According to r²SCAN+rVV10, CeSe₂S [P2₁/m, monoclinic] (temp. 300 K) has a single-grain lattice thermal conductivity κl (a axis, 100 nm grain) of 2.3 W m-1 K-1, a single-grain lattice thermal conductivity κl (b axis, 100 nm grain) of 2.1 W m-1 K-1 and a c-axis κph within one 100 nm crystallite of 0.42 W m-1 K-1. According to r2SCAN, Sr₅Cr₂N₆ [C2/c, monoclinic] (temp. 600 K) has a single-grain lattice thermal conductivity κl (a axis, 100 nm grain) of 0.92 W m-1 K-1, a single-grain lattice thermal conductivity κl (b axis, 100 nm grain) of 0.78 W m-1 K-1 and a c-axis κph within one 100 nm crystallite of 0.87 W m-1 K-1.